Q: What does r2SCAN+rVV10 give for ordered HfSe1.5S1.5 (Pm)?
A: The formation energy from the elements is -1.25 eV atom⁻¹.

Task: estimate the r2SCAN+rVV10 result for K2NaGaP2 (Ibam).
Answer: formation energy from the elements -0.60 eV atom⁻¹

Task: estimate the r2SCAN+rVV10 result for AgGaTeS (I2_12_12_1).
Answer: formation energy from the elements -0.43 eV atom⁻¹

Task: estimate the DFT-r2SCAN result for LiYCu2P2 (P-3m1).
Answer: formation energy from the elements -0.91 eV atom⁻¹